Simulation summary

According to PBE+D3(BJ), substitutional Bi on the Te site (BiTe) (site 2 of 2) in Sn2SSeTe2 (space group P3m1, trigonal) (25% Bi substitution) has a cell parameter a of 3.944 Å, a c of 12.37 Å, an average bond length at the dopant site (3 nearest neighbors) of 2.925 Å and a volumetric strain based on volume per atom of 1.740 %.